First-principles data

Within r2SCAN, FePd4Pt4 (C2/m) is found to have a net magnetic moment μ of 0.6 μ_B/atom.
The (101) surface of Nb4Sn3 (I4/mmm) (10.6 Å film) was studied in HISS, where its D(E) averaged from about 0.2 eV below to about 0.2 eV above E$_F$ equals 0.491 states/eV per atom.
The (11$\bar{2}$0) surface of CuCrS$_2$ (R3m) (5.2 Å thick film) was studied in SCAN (remark: doubtful: it includes the strain energy of another functional's geometry), where its surface formation energy equals 0.9 J/m^2.
A sheet of GeAs2 (Pbam) (1 layer) was studied in PBEsol+D3(BJ), where its electron affinity equals 4.0 eV.